Simulation summary

* intermetallic Pd5Zn4Al (space group P4/mmm): HSE06 (remark: doubtful: it includes the strain energy of another functional's geometry) enthalpy of formation -0.79 eV per atom